Computed values

At the HSE06 on r²SCAN geometries level, an O atom (bonded to 3 In and 1 Ga; 2.65 Å from the defect) at interstitial H (charge -1; as H on metal; nearest metals Zn at 1.9 Å, Ga at 2.0 Å, In at 2.1 Å, In at 3.1 Å and In at 3.1 Å) in amorphous In-Ga-Zn oxide (In:Ga:Zn = 10:1:1) (remark: such values missed their lab check; a learned potential made the glass; usually not the lowest form at this charge) shows a ¹⁷O quadrupole coupling C_Q (eQV_zz/h) of 2.21 MHz.
At the r²SCAN level, interstitial Co in ferroelectric LiTaO3 in R3c (remark: a lower state may be missing) shows a m_loc(Co), q = +1, PAW-sphere projection of 1.96 μ_B.
According to r²SCAN, WC in P-6m2 (WC-type structure, in compression along [10-10], other stresses relaxed) (remark: not checked against measurements; in r2SCAN an instability sets in before the peak) has a theoretical compressive strength at the first true-stress peak of 109.5 GPa, a compressive strain (L_0 − L)/L_0 at the stress peak of 16 % and a theoretical strength as a fraction of the modulus of elasticity E of 0.171.
At the harmonic transition-state theory on rev-vdW-DF2 level, the reaction Zr(CH3)Cp2Cl* + H* → ZrCp2Cl* + CH4* on Al-terminated D023-ZrAl3(110) (remark: this method missed its lab check on barriers) shows a lg(k_rev/s⁻¹) at 300 °C, site-normalised, unit coverages of -2.2.
At the HSE06 level, an O vacancy in a stack of monoclinic HfO2(001) between Ti3AlC(001) electrodes (6.7 Å from the electrode's outer plane at interface 2, in the monoclinic HfO2, at a site bonded to 4 Hf, 7.5×10¹³ per cm²) (remark: one site in one model; includes a false magnetism of the electrode; not checked against measurements) shows a defect formation energy, E_F set by the metal electrode, μ from the total energy of the O2 molecule of 6.42 eV, an energy to transfer this site's O into an inner interstitial site of the electrode (negative if energetically favourable) of 2.43 eV, an oxygen scavenging energy of this site, with the O filling an existing C vacancy of the electrode (negative = favorable) of 1.15 eV and an O transfer energy from this site to the nearer interface (negative = favourable) of 1.11 eV.
At the r²SCAN+rVV10 level, the reaction O-H* + Y(MeCp)3 → O-Y(MeCp)2* + MeCpH (first ligand exchange) on (0001) surface of α-Al2O3, hydroxylated with 15.3 bridging OH per nm² (lateral cell size 1.37 nm²) shows a d(Y–O) of the new bond in the product of 2.35 Å.
According to r²SCAN, Cl_Co at the Si-terminated CoSi2(111)/N-terminated WC-type TaN(0001) coincidence interface (substitution at the most open Co site, coverage one solute per 0.86 nm², 7 and 12 surface cells matched, relative rotation 10.9°, TaN strained -2.2% and -2.2%) (remark: not checked against measurements; an idealized interface, with no sites tried inside the TaN; a lower structure may exist; the clean interface may be only metastable) has a segregation energy relative to a substitutional site in bulk CoSi2 (negative = favorable segregation) of -1.21 eV.
At the r²SCAN+rVV10 level, the etch step (*N)2(*NH)Si(NH2) + HF(g) + HF(g) → (*N)(*NH)SiF(NH2) + *NH + HF(g) (HF breaking the Si-N back bond (to *N), with a second HF as the proton's relay) on β-phase Si3N4(0001) with mixed surface termination, 6.0 NH2 plus 6.0 NH per nm² (A = 1.50 nm² per surface cell) (remark: not checked against measurements; a proton is already shared or passed in the adsorbed state) shows an initial-state coadsorption energy E_coads for both molecules (negative values indicate binding) of -1.64 eV.
According to CCSD(T) with measured sublimation enthalpies and rev-vdW-DF2's formation energy of the solid, the reaction Sc(Me-amd)Cp2(g) + 4 SiH2I2(g) → ScSi(s) + 3 SiI2(g) + 6 C2H2(g) + 2 HCN(g) + 13/2 H2(g) + 2 I(g) (Me-amd: N,N'-dimethylacetamidinate) has a 298 K reaction enthalpy of 24.47 eV.
At the RPBE on r²SCAN geometries level, one impact of a neutral 25 eV Ar atom on (101)-oriented α-cristobalite SiO2 with surface fluorine at an areal density of 4.9 × 10¹⁴ cm⁻² (normal-incidence trajectory, lateral offset 0.67 Å from F (0.9 Å above top) and 1.21 Å from Si (0.6 Å below top), T = 0 K, evaluated when the force on the projectile is greatest) (remark: not checked against measurements; one trajectory, not a mean) shows a relative potential energy (reference: substrate at rest, projectile far from the surface) of 9.36 eV.
According to RPBE//rev-vdW-DF2, the reaction Al(C2H5)2(dmap)* → Al(C2H5)(dmap)* + C2H5* on Al-terminated Ni2Al3(10-11) (dmap: 1-dimethylamino-2-propoxide) (remark: no saddle was found on the path) has an E_a along the proposed path (from the adsorbed reactant) of 0.50 eV and a barrier along the proposed path, relative to the gas-phase reactant of 0.21 eV.
According to PBEsol, the band of the antisymmetric In-C stretch of CH3 bonded to In (one mode per cell) at the reacting site after the step O-H* + InMe3 → O-InMe2* + CH4 on hydroxylated monoclinic HfO2(-111), with 2.3 terminal OH and 2.3 bridging OH per nm² (1.3 nm² cell) (remark: such values missed their lab check in r2SCAN+rVV10; another conformer than in r2SCAN+rVV10; noisy force constants; the product may have lower forms) has a harmonic frequency ω of 519 1/cm.
According to r²SCAN+rVV10, the reaction Zr-O + HBr → Zr-Br + H-O of one molecule with one Zr-O bond in amorphous ZrO2 (at one 2.18 Å bond picked as typical, with the attacked Zr bonded to 7 O, and the leaving O to 3 Zr at angles of 102° and 103° to the bond, with the molecule beside it, before it reacts) (remark: a learned potential made the glass; other bonds change too) has a distance of the departing oxygen atom from the attacked zirconium atom of 2.11 Å, a separation between the Zr under attack and the incoming molecule's Br of 3.02 Å, a Br–H distance (Br from the molecule, H the transferred atom) of 1.46 Å and an O(leaving)–H(transferred) distance of 2.43 Å.
At the PBEsol level, polar orthorhombic (Pca21) ZrO2 with Sr on 6.25% of the cation sites and Ta on 12.5% of the cation sites (stress-free, one quasi-random Zr26Ta4Sr2O64 cell, uniform polarization reversal with oxygen crossing the cation planes, through Pbcm) (remark: not checked against measurements) shows a polarization reversal barrier of 135.6 meV per formula unit, a relative energy of the reversed state (initial state = 0, dopants not redistributed) of 1.6 meV per formula unit and a spontaneous polarization P_s (half the switched charge along c) of 72.4 μC cm⁻².
According to harmonic transition-state theory on RPBE//rev-vdW-DF2, the surface dissociation step CH3CH2CH2CH2* + * → CH3CH2CH2CH* + H* on Al/Ru-terminated RuAl(110) has a log10 k_f(200 °C) in s⁻¹ of 11.5, a log10 k_f(300 °C) in s⁻¹ of 11.8, a log10 k_f(400 °C) in s⁻¹ of 12.0 and a lg(k_rev/s⁻¹) at 300 °C, site-normalised, unit coverages of 8.5.
According to PBEsol on HSE06 geometries, the Cl–Ca complex (ClO–CaGa) in monoclinic Ga2O3 (charge +1, spin 1/2, on the O site with 3 Ga at a mean 1.91 Å and the Ga site with 6 O at a mean 2.00 Å, about C1 symmetry, nucleus: Ca with 5 O at 2.11 to 2.36 Å and 1 Cl at 2.55 Å, part of the defect, 2.36 Å from the atom with the most spin) has a N↑ − N↓ in the atom's Voronoi cell of -0.003 electrons.
At the (RPA+rSE)@PBEsol//r²SCAN+rVV10 level, the reaction 1/2 H2(g) → H(surface) on initially clean GaN(10-10) after adsorption of 4.1 H atoms per nm² (A = 0.99 nm² per surface cell) (remark: not checked against measurements) shows a mean energy change of the reaction on going from zero to this coverage of -0.89 eV.
At the RPBE//rev-vdW-DF2 level, the elementary step *CH3CHC → *CH2CHC + *H on the Si/Ti-terminated (131) facet of TiSi2 (C54 structure, a < b < c) shows an activation barrier relative to the adsorbed reactant of 0.52 eV.
At the r²SCAN+rVV10 level, the etch step H2O2(g) → H2O (near the surface, with no covalent bond to it) + O (on the site's own Si and its neighbour Si), with the surface's Si-Si (the named bond) parted (the first reaction of H2O2 near the Si-Si chain bond of (*Si)(*SiH)Si(OH)2; once the site has reacted with 1 H2O) on Si(110), with one H on each top Si atom (1.25 nm² cell) (remark: not checked against measurements) shows a binding energy of the reactant to the surface (negative if bound) of -0.62 eV and a reaction energy from separated reactants to product of -5.58 eV.
At the harmonic transition-state theory on optB88-vdW//rev-vdW-DF2 level, HCOOH* → HCO* + OH* on CO-precovered Mo(321) (9.0 CO/nm²) (lateral cell area: 1.11 nm²) (remark: the same calculation in rev-vdW-DF2 missed its lab check on clean surfaces' barriers; the surface itself rearranges; the layer has a lower arrangement that the search missed; the barrier may be too high, as the path starts above the reactants' lowest state; the layer rearranges into a higher form than its reference, and a lower one may exist; the search may have missed a lower arrangement of the layer) shows a log10 k_f(200 °C) in s⁻¹ of 10.1, a log10 k_f(300 °C) in s⁻¹ of 10.5 and a log10 k_f(400 °C) in s⁻¹ of 10.8.
At the r²SCAN on HSE06 geometries level, Hg on Ge's site in rutile GeO2 in P42/mnm (charge -1, spin 1/2, about D2h symmetry, nucleus: Ge with 6 O at 1.78 to 1.93 Å, 3.5 Å from the atom with the most spin, mean of 4 alike) shows a C_Q(⁷³Ge) of 42.3 MHz and a N↑ − N↓ in the atom's Voronoi cell of -0.001 electrons.
At the HSE06 on r²SCAN geometries level, a Zn atom (bonded to 4 O; to 3 O without the defect; 3.46 Å from the defect) at an O vacancy holding one H (charge +1; as H on metal; the missing O was bonded to 2 Ga and 1 Zn; nearest metals Ga at 1.9 Å, Ga at 2.0 Å, Zn at 2.6 Å, Zn at 3.0 Å and Zn at 3.4 Å) in amorphous GaZnO_x (Ga/Zn = 1/5) (remark: such values missed their lab check; a learned potential made the glass; the sign means little, as η is near 1) shows a zinc-67 quadrupolar coupling C_Q of -38.6 MHz.
According to r²SCAN, GaSb (F-43m) with C on 3.12% of the Ga sites (5.5×10²⁰ cm⁻³) (periodic array of neutral dopants, at the undoped r2SCAN+rVV10 lattice, no spin-orbit coupling) (remark: not checked against measurements; its carriers are neither clearly free nor bound) has a doping-induced valence band edge shift (aligned at the host cores) of -0.033 eV, a Bloch character retained by the valence band edge of 96 % and a C-projected weight of the valence-band edge of 0.6 %.
According to HSE06 on r²SCAN geometries, an O atom (of a hydroxyl; neighbours Zn at 1.96 Å (which has 4 O), Zn at 2.00 Å (5 O), In at 2.20 Å (6 O); H at 0.993 Å; 0.99 Å from the defect) at two interstitial H from a split H2 (charge 0; as one H on metal and a hydroxyl; the metals nearest to either H are Zn at 1.6 Å, Zn at 2.4 Å, Zn at 2.4 Å, Zn at 2.5 Å and In at 2.6 Å) in amorphous InZnO_x (In/Zn = 1/2) (remark: such values missed their lab check; a learned potential made the glass) has a ¹⁷O quadrupole coupling C_Q (eQV_zz/h) of -4.43 MHz and a quadrupolar asymmetry of 0.63.